Computed values

HSE06 run on Ba₃CaTiWO₉ [#186] finished: volume = 14.9 Å³/atom
r2SCAN+rVV10 run on Bi(N3)3 [P-1] finished: volume = 13.4 Å³/atom